DFT results

CaLaAgCu (space group F-43m) by PET-OMat-S (machine-learned potential) => ΔE_f -0.22 eV per atom